Simulation summary

- monoclinic Ba4 S3 Se1 (P2/m, no. 10): r2SCAN+rVV10 electron effective mass m* 0.61 m0
- cubic Bi1 K3 S3 (P2_13, no. 198): r2SCAN+rVV10 magnitude of the S quadrupole coupling constant 22.5 MHz, max. NQR freq. (S) 11.3 MHz
- MgAg8Sn2 (Immm), 119Sn Mössbauer spectrum: r2SCAN meta-GGA δIS (Sn, rel. to CaSnO3 or SnO2) 2.29 mm/s, quadrupole splitting ΔEQ of Sn 0.47 mm/s, Vzz at the Sn nucleus -5.63 ×10²¹ V/m², Sn-site field-gradient asymmetry parameter 0.31
- trigonal At2 Ce2 Pb1 (P-3m1, no. 164): r2SCAN+rVV10 shifted to the HSE06 gap RI (long-wavelength limit) 3.64, high-frequency dielectric constant 13.2, refractive index at 589 nm 2.40, Δn(λ → ∞) 0.709, birefringence Δn at 589 nm 0.635, direct optical absorption onset E_onset at 1 μm⁻¹ 0.60 eV
- monoclinic Se6 Ta1 Zr2 (C2/m, no. 12): r2SCAN+rVV10 CIE L* 71, a* value -2, color parameter b* 24, chroma (C*ab) 24
- orthorhombic Ca3 Pd3 Zn1 (Cmcm, no. 63): r2SCAN meta-GGA average QTAIM charge of Ca 1.34 e, average QTAIM charge of Pd -1.31 e, average QTAIM charge of Zn -0.10 e
- monoclinic Pd3 Si2 Sr2 (C2/m, no. 12): r2SCAN meta-GGA average Bader volume of Sr 19.6 Å^3, average Bader volume of Pd 23.2 Å^3, average Bader volume of Si 19.8 Å^3
- Ca3GaGe3 (Imm2): r2SCAN meta-GGA CIE L* 67, a* value -2, color parameter b* -10, chroma (C*ab) 10
- monoclinic Fe1 Ni2 Te3 (P2_1/m, no. 11): r2SCAN+rVV10 average Bader volume of Ni 12.6 Å^3, average Bader volume of Fe 11.8 Å^3, average Bader volume of Te 30.0 Å^3
- trigonal Au2 Ca3 Mg2 P4 (P-3m1, no. 164): r2SCAN meta-GGA C_abs/V of a small sphere in water (400–700 nm) 7.7 μm²/μm³, C_abs/V of a small sphere in water (700–1350 nm) 2.0 μm²/μm³
- monoclinic C7H9N3O (P2_1/c, no. 14): r2SCAN+rVV10 Vzz at the O nucleus 12.2 ×10²¹ V/m², O-site field-gradient asymmetry parameter 0.87, magnitude of the O quadrupole coupling constant 7.55 MHz, max. NQR freq. (O) 2.04 MHz
- rhombohedral Au3 Fr1 K2 Sb2 (R-3m, no. 166): r2SCAN + spin-orbit coupling spin splitting of the valence band 0.00 meV, VB spin-splitting coefficient α 0.00 eV Å, CB spin splitting 0.00 meV, spin-splitting coefficient α for conduction electrons 0.00 eV Å
- tetragonal Fe2 Ir3 Zn1 (P4/mmm, no. 123): r2SCAN meta-GGA enthalpy of formation -0.21 eV per atom
- trigonal Cl6 Cr1 Li1 Tl2 (P-3m1, no. 164): r2SCAN+U+rVV10 cell volume per atom 23.8 A^3/atom
- YIrAl2 (Cmcm): r2SCAN meta-GGA width of the hyperbolic frequency range 0.00 eV, interband ε2 averaged over 800–2500 nm 27
- orthorhombic Al4 Hf1 Ni1 (Cmcm, no. 63): r2SCAN meta-GGA ε2^inter(3 eV) 19, ε2^inter(5 eV) 9.8
- rhombohedral Al1 Cs2 O12 U3 (R-3m, no. 166): r2SCAN meta-GGA average QTAIM charge of Cs 0.91 e, average QTAIM charge of Al 2.60 e, average QTAIM charge of U 3.03 e, average QTAIM charge of O -1.13 e
- orthorhombic Cs1 K2 O2 Pd1 (Pnnm, no. 58): r2SCAN+rVV10 E above hull 60 meV/atom, atomization energy per atom 3.18 eV per atom, density 4.08 g/cm^3
- trigonal F9 Hg2 K3 Na1 (P-3m1, no. 164): HSE06 hybrid DFT computed band gap 0.00 eV
- tetragonal Ge3 Nb1 Ta4 (I4/mcm, no. 140): r2SCAN meta-GGA C_abs/V of a small sphere in water (400–700 nm) 12 μm²/μm³, C_abs/V of a small sphere in water (700–1350 nm) 4.5 μm²/μm³
- orthorhombic Ba1 Ge3 Pd1 (Cmcm, no. 63): r2SCAN meta-GGA Ba 5d PDOS at EF (states/eV/Ba atom) 0.20, Pd 4d PDOS at EF (states/eV/Pd atom) 0.21, Ge 4s PDOS at EF (states/eV/Ge atom) 0.044, Ge 4p PDOS at EF (states/eV/Ge atom) 0.31
- Sr(OH)F (Pmn21): r2SCAN meta-GGA E above hull 41 meV/atom, atomization energy per atom 4.74 eV per atom, density 3.52 g/cm^3
- trigonal Br2 I4 Sn3 (P-3m1, no. 164): r2SCAN+rVV10 dNN(Sn–Br) 3.00 Å, dNN(Sn–I) 3.18 Å
- orthorhombic La4 P1 Te3 (Cmmm, no. 65): r2SCAN+rVV10 (remark: metallic, and in good metals electrons carry most of the heat) bulk-to-shear modulus ratio 1.91, P-wave velocity VP 4.13 km/s, transverse wave speed cT 2.30 km/s, mean sound speed 2.56 km/s, Debye temperature θD 239 K, κL,min 0.48 W/m·K